First-principles data

According to RPBE on r2SCAN+rVV10 geometries, the Ir/o-HfO2/Ir stack in short circuit ((001)-oriented Pca2_1 film, (110)-oriented metal) (8 cation planes thick, fcc Ir strained to fit the film, abrupt single-domain model, polarization counted from cubic fluorite, polarized from bottom to top, with one O moved from the film's outermost layer into the electrode at the bottom interface, one per 79 Å², neutral cell) (remark: the same calculation in r2SCAN+rVV10 missed its lab check) has a reaction energy for oxygen transfer from the film into the electrode of 4.53 eV.

At the r2SCAN level, the H-decorated V_O near the interface between Al2O3 and Al0.25Ga0.75N(0001) (0.8 Å into the amorphous Al2O3 from interface 1, the Ga face, (0001), of Al0.25Ga0.75N against Al2O3) (remark: one site in one model; not checked against measurements) shows a binding energy E_b referenced to an isolated H atom, positive for a bound state, with the defect charge unchanged at +1 of 3.54 eV and a H removal energy referenced to the free atom at E_F = E_v + E_g of Al0.25Ga0.75N (positive if bound) of 2.38 eV.

According to rev-vdW-DF2, the reaction Si2H6* → 2 SiH3* on Ni/Si-terminated NiSi(111) precovered with 1.3 iPr-amd per nm² (1.54 nm² cell, iPr-amd: N,N'-diisopropylacetamidinate) (remark: not checked against measurements; an adsorbed state may be short-lived) has a ΔE_r (each adsorbed species calculated separately) of -1.17 eV.

At the r2SCAN with half a core hole level, an O atom (neighbours Zn at 1.96 Å (which has 4 O), Zn at 2.14 Å (4 O), In at 2.14 Å (6 O), In at 2.21 Å (3 O); 2.95 Å from the defect) at an O vacancy (charge 0; the missing O was bonded to 2 In and 1 Zn; nearest metals In at 1.6 Å, In at 1.9 Å, Zn at 3.4 Å, Zn at 3.4 Å and Zn at 3.5 Å) in amorphous InGaZnO4 of low density (5.53 g/cm³) (remark: such values missed their lab check; a learned potential made the glass) shows an O K-edge absorption onset shift relative to the same atom without the defect of -0.10 eV and an E_centroid(with defect) − E_centroid(without defect) for the same atom's O K-edge absorption of -0.31 eV.

According to r2SCAN, an In atom (bonded to 5 O; 3.09 Å from the defect) at an O vacancy (charge +2; the missing O was bonded to 1 In, 1 Ga and 1 Zn; nearest metals Ga at 2.2 Å, In at 2.5 Å, Zn at 2.6 Å, In at 3.1 Å and Ga at 3.5 Å) in amorphous In-Ga-Zn oxide (In:Ga:Zn = 3:2:1) (remark: such values missed their lab check, which had only other elements; a learned potential made the glass) has a C_Q (e²qQ/h) of ¹¹⁵In of -309 MHz and a η_Q of 0.39.

At the HSE06 level, Ge on Si's site near the interface of HfO2/SiO2 on Si(001) (0.7 Å into the amorphous SiO2 from interface 2, the first interface of SiO2 with HfO2, at a site bonded to 4 O) (remark: one site in one model; one charge is only metastable; includes a wider rearrangement of the stack; not converged with the cell's size; this method missed its lab check; includes rebonding) shows a ΔQ (-1/-2) of 14.9 amu^½ Å.

According to PBEsol ΔSCF on r2SCAN+rVV10 geometries, a Cl atom (bonded to P; one of 2 alike) of intact adsorbed PCl3 on bare Rh(111) surface (coverage 1.01 per nm²) (remark: its lab check passed, but had no case like this; at best metastable, as a reacted form is lower) has a Cl 2p3/2 binding energy (referenced to the Fermi level, calibrated to one measured line) of 199.11 eV.

At the r2SCAN+rVV10 level, rock salt AlN with Be on 25% of the cation sites and Zr on 25% of the cation sites (stress-free, one quasi-random Al24Be12Zr12N48 cell) shows a volume per cation of 19.06 Å³.

At the DD-r2SCAN level, Mg_Si-Mg_Si in 4H-SiC (P63mc) (in its lowest form at each charge) (remark: the spin is unsure; not checked against measurements) shows a relaxation volume of the defect with charge 0 of 15.0 Å³, a strain derivative of the formation energy in charge state 0 under tensile biaxial strain in the (001) plane of -438 meV/%, a dE_f/dε for uniaxial stress ∥ [100] (ε > 0 in tension, q = 0, min. over orientations) of -206 meV/% and a dE_f/dε for uniaxial stress ∥ [100] (ε > 0 in tension, q = 0, max. over orientations) of -159 meV/%.

At the r2SCAN on HSE06 geometries level, V_Si-Te_Si in Si (charge 0, spin 1, about C3v symmetry, nucleus: Si with 4 Si at 2.36 Å, 3.95 Å from the atom with the most spin, mean of 3 alike) (remark: the ground state is unsure) shows a spin-up minus spin-down electron count in the atom's Voronoi cell of 0.022 electrons.

According to r2SCAN+rVV10, a surface Hf atom (bonded to 6 O, and to N of the adsorbate; 1.3 Å below the adsorbate-free surface's top heavy atom; one of 2 alike) beside reacted benzotriazole (split into C6H4N3 (on Hf) and H (on O)) on HfO2(-111) (monoclinic, clean surface) (coverage 0.76 per nm²) (remark: other products may be lower) has a shortest Hf–O bond length of 2.05 Å, a Hf-O bond length (max) of 2.21 Å and a substrate–adsorbate bond distance d(Hf–N) of 2.27 Å.

According to PBEsol ΔSCF on r2SCAN+rVV10 geometries, a surface Ir atom (bonded to 9 Ir, and to O of the adsorbate; level with the adsorbate-free surface's top heavy atom; one of 3 alike) beside intact adsorbed Ir(acac)3 on bare Ir(111) (coverage 0.63 per nm²) (remark: its lab check passed, but had no case like this) has an Ir 4f7/2 binding energy (referenced to the Fermi level, calibrated to one measured line) of 60.72 eV and an Ir 4f7/2 core-level shift with respect to the substrate line of -0.08 eV.

At the ωB97M-V/C-PCM//B3LYP-D4 level, the Ge-Ge bond oxidation of Ge(GeH3)2(OH)-GeH3 (germanium cluster model) by H2O2 with F⁻ in aqueous solution (3 further explicit waters, etchant at 1 mol/L, its parts already together, multistep oxidation) (remark: this method missed its lab check; the change with temperature is unreliable; ωB97M-V's barriers for Ge and SiGe are far above those from measured etch rates) shows a decadic logarithm of the Eyring–Polanyi rate per bond in s⁻¹ at 80 °C with the pre-formed etchant complex at 1 mol dm⁻³ of -5.6.

According to DD-PBE0 on HSE06 geometries, Ir_i in corundum (Al2O3) (charge +2, spin 1/2, about Ci symmetry, nucleus: Ir with 6 O at 2.03 to 2.22 Å and 2 Al at 2.29 Å, part of the defect and with the most spin) has a spin-up minus spin-down electron count in the atom's Voronoi cell of 0.676 electrons.

According to rev-vdW-DF2, the sublimation 1/2 Zr2(C6H15NSi)2(NMe2)4(s) → ZrC10H27N3Si(g) (C6H15NSi has SMILES CC[Si]([N-2])(CC)CC) (molecular crystal, space group P21/c, 2 formula units per primitive cell, hypothetical packing copied from the Ti analogue) (remark: this method missed its lab check on differences between like compounds; probably too high, as the crystal has no thermal expansion or disorder) has an entropy change on sublimation at 298 K and 1 bar of 258 J/(mol K).

At the r2SCAN+rVV10 level, the reaction Te-O + NH3 → Te-NH2 + H-O of one molecule with one Te-O bond in non-crystalline TeO2 (mean over 3 typical bonds) (remark: barely checked against measurements; a learned potential made the glass; probably about 0.2 eV too low, to judge by coupled cluster on molecules; many such bonds gave no path; at some sites the attacked bond doesn't fully break; at some sites a higher saddle may lie on the way; at some sites it includes the molecule's move from another atom, where it may react more easily) shows an activation energy E_a from the lowest-energy pre-reaction state at the bond of 1.78 eV.